Computed values

| Compound | Case | Theory | Result |
|---|---|---|---|
| gaseous InCl(AsH3) | name: (arsine)chloroindium | ωB97M-V//ωB97X-D3(BJ) | In 5p AO contribution to the excess-electron MO (optimized anion) 91 %; RMS radius of the excess-electron orbital in the relaxed anion 2.7 Å |
| gaseous InMe(nPr) | name: methyl(propyl)indium | ωB97M-V//ωB97X-D3(BJ) | In 5p AO contribution to the excess-electron MO (optimized anion) 38 %; In 5s AO contribution to the excess-electron MO (optimized anion) 29 %; C 2p AO contribution to the excess-electron MO (optimized anion) 20 %; H 1s AO contribution to the excess-electron MO (optimized anion) 4 %; C 2s AO contribution to the excess-electron MO (optimized anion) 4 %; share of the attached electron's orbital in the relaxed anion not accounted for by the isolated atoms' occupied shells 5 % |